First-principles data

- monoclinic Ga2MnS2O2 (space group C2): HSE06 (remark: not the ground state; doubtful: two programs disagree under PBEsol) maximum local spin moment 4.311 Bohr magnetons